Computed values

crystal  space group  case  method  result
trigonal ordered WS0.5Se1.5  P3m1  under uniaxial strain of +1.5% in the [1-100] direction  r2SCAN+D3(BJ)  V/N 20 Å³ per atom
Ge2SbInS5  P3m1  -  HSE06@PBE  calculated Eg 1.2 eV
orthorhombic In3AlP3As  Aem2  under uniaxial strain of +0.5% in the [010] direction  PBEsol  V/N 25 Å³ per atom
orthorhombic ScIn2AlN4  Pmmm  -  PET-OMat-S (machine-learned potential)  V/N 12 Å³ per atom
CaZnCl4  -  nanosheet, ε_biax = +1.5% in plane  PBE  electron affinity 3.9 eV
rhombohedral CaMgSeTe  R3m  -  revPBE+D3(BJ)  ΔEf -1.5 eV per atom
trigonal BiGaSe2Te  P3m1  at a pressure of 0.5 GPa  MS2  N(E) within ~0.4 eV of EF 0.209 states/eV per atom
cubic Ru5Cu3  Im-3m  at a pressure of 8 GPa  PBEsol  calculated Eg 0.0 eV